RbKTeO4 (space group Ama2) / r2SCAN / electron density of states mass: 0.64 m_e / effective density of conduction states at 300 K: 1.3e+19 per cm³ / distance to the next conduction band: 0.88 eV / hole mass: 8.7 m_e / hole density of states mass: 12 m_e / effective density of valence states at 300 K: 1e+21 per cm³
Tl3BiPu2S6 (space group C2/m) / r²SCAN+rVV10 / electron density of states mass: 7.3 m_e / effective density of conduction states at 300 K: 4.9e+20 per cm³ / distance to the next conduction band of its spin: 0.03 eV / hole mass: 19 m_e / hole density of states mass: 9.8 m_e / effective density of valence states at 300 K: 7.7e+20 per cm³
ScRuCu2 (space group P4/mmm) / r2SCAN / bulk modulus: 149 GPa
La3Ga3Al2SnO14 (space group P321) / r2SCAN / mean Bader charge (La): 2.24 e / mean Bader charge (Ga): 1.96 e / mean Bader charge (Al): 2.55 e / mean Bader charge (Sn): 2.57 e / mean Bader charge (O): -1.45 e
YMg2Cu2 (space group P21/m) / r2SCAN / electrons per atom (filled shells, Y 4d): 2.6 / band centre from the Fermi level (filled shells, Y 4d): -1.89 eV / electrons per atom (filled shells, Cu 3d): 9.8 / band centre from the Fermi level (filled shells, Cu 3d): -3.19 eV
Mg3AlSn2 (space group Cmmm) / r2SCAN / nearest neighbours (Mg–Sn): 3.04 Å / nearest neighbours (Al–Sn): 3.09 Å
Cs3Li2CeBr8 (space group P-3m1) / r²SCAN+U / electron density of states mass: 19 m_e / effective density of conduction states at 300 K: 2.1e+21 per cm³ / distance to the next conduction band of its spin: 0.00 eV / distance to the conduction bottom of the other spin: 0.86 eV / hole density of states mass: 17 m_e / effective density of valence states at 300 K: 1.8e+21 per cm³
Pd2Pt5B2 (space group P-1) / r2SCAN / absorption of a small sphere in water (400 to 700 nm): 20 μm²/μm³ / absorption of a small sphere in water (700 to 1350 nm): 3.9 μm²/μm³
Sr2PtAuAl4 (space group Amm2) / r2SCAN / states at Fermi level with spin-orbit coupling: 0.42 per eV per atom
Ni2Zn3 (space group R-3m) / r2SCAN / formation energy: -0.19 eV/atom
C6H2N3Cl3 (space group P21) / r²SCAN+rVV10 / electrons per atom (filled shells, Cl 3p): 5.0 / band centre from the valence band top (filled shells, Cl 3p): -3.40 eV
MgSbAsO6 (space group P-31c) / r²SCAN+SOC / r2SCAN gap with the coupling: 3.45 eV
Fe2CoPt3 (space group Cmmm) / r2SCAN / plasma frequency: 6.03 eV / rms Fermi velocity: 5.37 ×10⁵ m/s / resistivity times mean free path: 9.87 ×10⁻¹⁶ Ω m² / lowest plasma frequency: 5.64 eV / highest plasma frequency: 6.29 eV / resistivity times mean free path along best axis: 8.62 ×10⁻¹⁶ Ω m²
Fe5Ni2Ir (space group I4/mmm) / r2SCAN / volume: 12.2 Å³/atom
CaRh2Al10 (space group Cmcm) / r2SCAN / resistivity times mean free path along worst axis: 39.0 ×10⁻¹⁶ Ω m²
HfTcCoSn (space group F-43m) / r2SCAN / formation energy: -0.29 eV/atom
Ba3CeInS6 (space group R-3c) / r²SCAN+rVV10 / electron effective mass: 30.00 m_e
Lu3IrO7 (space group P21/m) / r2SCAN / hole mass (at 2° from c): 2.9 m_e / hole mass (along b): 3.2 m_e / hole mass (at 2° from the normal to the bc plane): 47 m_e
BaPtSnSi2 (space group I4mm) / r2SCAN / elastic constant (C11): 143 GPa / elastic constant (C12): 62.0 GPa / elastic constant (C13): 54.5 GPa / elastic constant (C33): 136 GPa / elastic constant (C44): 50.7 GPa / elastic constant (C66): 43.7 GPa
K4CuV5O15Cl (space group P4) / r²SCAN+U / other spins edge below the valence band top: 0.35 eV / other spins edge above the conduction band bottom: 0.01 eV
Rh3CuGa2 (space group P-3m1) / r2SCAN / reflectance (450 nm): 51 % / reflectance (550 nm): 51 % / reflectance (633 nm): 51 % / reflectance (650 nm): 52 %
Bi2Rh2O7 pyrochlore / r2SCAN / nearest neighbours (Rh–O): 2.00 Å / nearest neighbours (Bi–O): 2.22 Å
Ti2Mo (space group C2/m) / r2SCAN / permittivity at 633 nm (ε1): -0.87 / permittivity at 633 nm (ε2): 22
C13H10BrNO (space group P21) / r²SCAN+rVV10 / electrons per atom (filled shells, N 2p): 3.5 / band centre from the valence band top (filled shells, N 2p): -4.14 eV / electrons per atom (filled shells, Br 4p): 5.0 / band centre from the valence band top (filled shells, Br 4p): -2.83 eV